crystal & space group & system & theory & remark & result \\
\hline
cyclo[C(CH3)(SiI2)CHCHCHCH] on Si-terminated ZrSi2(021) (c < a < b) & - & - & rev-vdW-DF2 & this method missed its lab check; some starts fell apart, so it may be short-lived & formation energy relative to CH4(g), SiH4(g), HI(g) and H2(g) 3.53 eV \\
interstitial O near the interfaces of Hf0.5Zr0.5O2 on an interfacial SiO2 layer on Si(001) & - & 0.7 Å into the amorphous SiO2 from interface 2, the first interface of SiO2 with Hf0.5Zr0.5O2, bonded to 1 Hf + 2 Zr at charge 0, bonded to 1 Hf + 2 Si at charge -2, Fermi level at the VBM of Si, against O2 molecules & HISS & one site in one model; its depth differs with its charge; not checked against measurements & defect formation energy E_f for q = -1 1.73 eV; defect formation energy E_f for q = -2 -0.98 eV \\
adsorbed SiH2I on Si-terminated Mo3Si(110) carrying 14.8 pre-adsorbed F per nm² & - & surface cell area 1.35 nm² & rev-vdW-DF2 & this method missed its lab check on clean surfaces; the surface itself rearranges; the layer rearranges into a lower form than its reference; the layer has a lower arrangement that the search missed; may include a further rebuilding of the surface & E_f [SiH4(g)/HI(g)/H2(g) reference] -0.60 eV \\
H_i close to the Ge(001)–SiO2 boundary & - & 1.0 Å into the amorphous SiO2 from interface 2, bonded to 1 O at charge +1, bonded to 1 O at charge -1, Fermi level at the VBM of Ge, against H2 molecules & HISS & one site in one model; not checked against measurements & defect formation energy E_f for q = +1 0.08 eV \\
N_O near the a-Al2O3/a-InGaZn4O7 interface & - & 0.3 Å into the amorphous Al2O3 from interface 1, at a site bonded to 1 Al + 1 Ga + 2 Zn, Fermi level at the VBM of amorphous InGaZn4O7, against N2 molecules and O2 molecules & HSE06 hybrid DFT & one site in one model; includes a wider rearrangement of the stack; not converged with the cell's size; not checked against measurements & defect formation energy E_f for q = +4 0.08 eV; defect formation energy E_f for q = +3 1.61 eV; defect formation energy E_f for q = +2 2.27 eV \\
an As vacancy near the interface of pseudomorphic In0.5Ga0.5As on InP(001) & - & 6.6 Å into the In0.5Ga0.5As from interface 1, at a site bonded to 2 Ga + 2 In, Fermi level at the VBM of In0.5Ga0.5As, against grey As & HSE06 hybrid DFT & one site in one model; the defect moves or rebonds away from this site; not converged with the cell's size; not checked against measurements & defect formation energy E_f for q = -3 5.72 eV \\
near-interface V_Ga for SiO2 on polar-face GaN & - & 3.9 Å into the GaN from interface 2, the N face, (000-1), of GaN against SiO2, at a site bonded to 4 N, Fermi level at the VBM of GaN, against α-Ga & HSE06 hybrid DFT & one site in one model; the defect moves or rebonds away from this site; not converged with the cell's size; a hybrid's energy for a metal is a doubtful reference; not checked against measurements & defect formation energy E_f for q = +2 5.47 eV \\
CH3CNHCH adsorbed on CoSi2(110) exposing both Co and Si atoms & - & - & optB88-vdW//rev-vdW-DF2 & the same calculation in rev-vdW-DF2 missed its lab check & E_f [CH4(g)/NH3(g)/H2(g) reference] 2.89 eV \\
SiH2CH3 adsorbed on silicon-terminated IrSi(011) (lattice axes b < a < c) with a precoverage of 5.1 F per nm² & - & surface cell area 1.57 nm² & r²SCAN+rVV10//rev-vdW-DF2 & the same calculation in rev-vdW-DF2 missed its lab check on clean surfaces & E_f [CH4(g)/SiH4(g)/H2(g) reference] -1.76 eV; weakening of adsorption relative to the clean surface (positive if weaker) -0.18 eV \\
HCO on (CH3)3CN-precovered Mo(321) (3.0 (CH3)3CN/nm²) & - & surface cell area 1.67 nm² & r²SCAN+rVV10//rev-vdW-DF2 & the same calculation in rev-vdW-DF2 missed its lab check on clean surfaces; the layer has a lower arrangement that the search missed; the search may have missed a lower arrangement of the layer & E_f [CH4(g)/H2O(g)/H2(g) reference] 0.41 eV \\
SiHCl2 adsorbed on the Co/Si-terminated (100) surface of CoSi at an acetylacetonate precoverage of 2.6 nm⁻² & - & 1.56 nm² cell, acac: acetylacetonate & optB88-vdW//rev-vdW-DF2 & the same calculation in rev-vdW-DF2 missed its lab check on clean surfaces & E_f [HCl(g)/SiH4(g)/H2(g) reference] -2.91 eV \\
an interstitial O2 molecule in amorphous In-Ga-Zn oxide (In:Ga:Zn = 3:1:2) & - & at a site beside a void where it rests at charge 0 as a triplet O2 molecule, with O bonded to Zn at 2.27 Å, and O bonded to Zn at 2.13 Å, Fermi level at the conduction band minimum, against O2 gas & DD-PBE0 & a learned potential made the glass; not checked against measurements, and a related check on crystals missed; without dispersion; one site in one model; includes a lasting rearrangement of the glass & E^f (q = -1) 0.15 eV; E^f (q = -2) -0.45 eV \\
near-interface hydrogen interstitial in a-Al2O3/bixbyite-In2O3(001) & - & 0.9 Å into the bixbyite In2O3 from interface 1, bonded to 1 O at charge +1, bonded to 1 Al + 1 In at charge -1, Fermi level at the VBM of bixbyite In2O3, against H2 molecules & HISS & one site in one model; not checked against measurements & defect formation energy E_f for q = 0 2.76 eV; defect formation energy E_f for q = -1 5.06 eV \\
AlIr & #221 & neutral Al-site vacancy & r2SCAN meta-GGA & not checked against measurements; the ideal crystal is unstable in this method & formation energy referenced to bulk Al 1.37 eV \\
surface-bound AlCl2 on aluminum-terminated NiAl(100) & - & - & RPBE//rev-vdW-DF2 & the same calculation in rev-vdW-DF2 missed its lab check & ΔEf (vs. Al(s), HCl(g), H2(g)) -3.15 eV \\
interstitial O near the a-HfO2/a-Al2O3 interface & - & 5.8 Å inside amorphous HfO2 from interface 1, 3×Hf + 1×O bonding in charge state +2, 4×Hf in charge state -2, Fermi level at VBM(a-HfO2), μ referenced to gas-phase O2 & r2SCAN meta-GGA & one site in one model; not checked against measurements & defect formation energy E_f for q = +2 0.17 eV; defect formation energy E_f for q = +1 0.49 eV; defect formation energy E_f for q = 0 0.67 eV \\
CH2 adsorbed on Al-terminated Ni2Al3(10-11) & - & - & rev-vdW-DF2 & this method missed its lab check & formation energy (reference species: CH4(g), H2(g)) 0.23 eV \\
CCCC(CF)O adsorbed on Al/Cu-terminated θ-CuAl2(101) & - & - & r²SCAN+rVV10//rev-vdW-DF2 & the same calculation in rev-vdW-DF2 missed its lab check; the surface itself rearranges & formation energy relative to CH4(g), H2O(g), HF(g) and H2(g) 10.25 eV \\
Sc_Al near the a-Al2O3/a-InGa3Zn2O8 interface & - & 0.1 Å into the amorphous InGa3Zn2O8 from interface 1, at a site bonded to 5 O, Fermi level at the VBM of amorphous InGa3Zn2O8, against hcp Sc and fcc Al & HSE06 hybrid DFT & one site in one model; a hybrid's energy for a metal is a doubtful reference; not checked against measurements & defect formation energy E_f for q = 0 -0.53 eV \\
chlorine interstitial defect in a-In-Ga-O, In/Ga = 1/1 & - & mean over sites, Fermi level at the conduction band minimum, against ½Cl2 & HISS & a learned potential made the glass; not checked against measurements & E^f (q = -1) -1.08 eV \\
Co(CO) on Al/Co-terminated CoAl(110) in the presence of preadsorbed Al(CH3) (6.6 × 10¹⁴ cm⁻²) & - & surface cell area 0.91 nm² & rev-vdW-DF2 & this method missed its lab check on clean surfaces & formation energy referenced to solid Co and gas-phase CH4, H2O and H2 0.68 eV; weakening of adsorption relative to the clean surface (positive if weaker) -1.26 eV \\
interstitial O near the a-HfO2/a-InGa3Zn2O8 interface & - & 1.0 Å into the amorphous InGa3Zn2O8 from interface 2, bonded to 1 Hf + 1 In + 2 O at charge +2, bonded to 2 Hf + 1 In at charge -2, Fermi level at the VBM of amorphous InGa3Zn2O8, against O2 molecules & HISS & one site in one model; not checked against measurements & defect formation energy E_f for q = +1 -1.01 eV; defect formation energy E_f for q = 0 0.41 eV \\
Ta(cyclo[CCHCHCHCH])(CO)4 adsorbed on N-terminated ε-TaN(10-11) & - & - & optB88-vdW//rev-vdW-DF2 & the same calculation in rev-vdW-DF2 missed its lab check; an adsorbate's ring lies on the surface, and has nearly left its metal; some starts fell apart, so it may be short-lived & formation energy referenced to solid Ta and gas-phase CH4, H2O and H2 8.22 eV \\
La-for-Si substitution in the near-interface region of SiO2 on polar-oriented 4H-SiC & - & 0.9 Å into the 4H-SiC from interface 2, the C face, (000-1), of 4H-SiC against SiO2, at a site bonded to 4 C, Fermi level at the VBM of 4H-SiC, against double hcp La and Si & HSE06 hybrid DFT & one site in one model; includes a wider rearrangement of the stack; not converged with the cell's size; a hybrid's energy for a metal is a doubtful reference; not checked against measurements & defect formation energy E_f for q = -2 10.20 eV \\
adsorbed SiHCl2 on Si-terminated NiSi2(111) carrying 8.7 pre-adsorbed Cl per nm² & - & surface cell area 1.15 nm² & optB88-vdW//rev-vdW-DF2 & the same calculation in rev-vdW-DF2 missed its lab check on clean surfaces; the surface itself rearranges; an adsorbed state may be short-lived & E_f [HCl(g)/SiH4(g)/H2(g) reference] -1.00 eV; weakening of adsorption relative to the clean surface (positive if weaker) 1.54 eV \\
near-interface interstitial H atom in the Al2O3-on-In0.5Ga0.5As(110) stack & - & 0.3 Å into the amorphous Al2O3 from interface 2, the lower (110) face of In0.5Ga0.5As against Al2O3, bonded to 1 As at charge +1, bonded to 1 Al + 1 Ga at charge -1, Fermi level at the VBM of In0.5Ga0.5As, against H2 molecules & HISS & one site in one model; not checked against measurements & defect formation energy E_f for q = +1 -0.68 eV \\
Si-terminated HfSi(210) (lattice constants b < c < a) with adsorbed Hf(CH2) & - & - & optB88-vdW//rev-vdW-DF2 & the same calculation in rev-vdW-DF2 missed its lab check & ΔEf (vs. Hf(s), CH4(g), H2(g)) 1.64 eV \\
cyclo[C(O)CHCHCHCHCH]* on Rh(100) & - & - & RPBE//rev-vdW-DF2 & the same calculation in rev-vdW-DF2 missed its lab check & E_f [H2O(g)/CH4(g)/H2(g) reference] 7.17 eV \\
vacant O site near the junction of HfSiO4 with the (001) surface of Si & - & 4.0 Å into the amorphous HfSiO4 from interface 1, the upper (001) face of Si against HfSiO4, at a site bonded to 2 Hf + 1 Si, Fermi level at the VBM of Si, against O2 molecules & r2SCAN meta-GGA & one site in one model; not checked against measurements & defect formation energy E_f for q = +1 5.39 eV; defect formation energy E_f for q = 0 6.03 eV \\
vacancy on the Si site near the interface of SiO2 and relaxed Si0.5Ge0.5 (001) & - & 4.9 Å into Si0.5Ge0.5 from interface 2, site bonded to 2 Ge + 2 Si, EF at the Si0.5Ge0.5 VBM, against Si & r2SCAN meta-GGA & one site in one model; not converged with the cell's size; not checked against measurements & defect formation energy E_f for q = +1 3.04 eV \\
near-interfacial Cl_i defect in a SiO2/Si3N4 stack & - & d = 2.5 Å from interface 2 into a-SiO2, bonding: 1 N (q = +1), 1 Si (q = -1), EF = VBM of a-Si3N4, reference: molecular Cl2 & HSE06 hybrid DFT & one site in one model; not checked against measurements & defect formation energy E_f for q = 0 2.21 eV; defect formation energy E_f for q = -1 3.42 eV \\
Sc(cyclo[CCHCHCHCH])(Me-amd)Cp adsorbed on Sc/Si-terminated ScSi(010) (axes c < a < b) & - & Me-amd: N,N'-dimethylacetamidinate & optB88-vdW//rev-vdW-DF2 & the same calculation in rev-vdW-DF2 missed its lab check; an adsorbate's ring lies on the surface, and has nearly left its metal & formation energy referenced to solid Sc and gas-phase CH4, NH3 and H2 9.47 eV \\